Simulation summary

Compound & Symmetry & System & Method & Volume [Å³/atom] \\
\hline
In$_{6}$NP$_{4}$As & No. 146 & - & LC-ωPBE & 22.9 \\
tetragonal KRb2CsS2 & No. 115 & uniaxial strain ∥ [100]: +1.2% & PBEsol+D3(BJ) & 35.9 \\
Ir-Pt-Sn compound IrPtSn$_{4}$ & No. 123 & under biaxial strain of +1.6% in the (001) plane & SG4 & 22.0 \\
ordered Cu$_{2}$Al$_{0.5}$Ga$_{0.5}$S$_{3}$ & No. 8 & under biaxial strain of +2.4% in the (001) plane & r2SCAN+D4 & 18.5 \\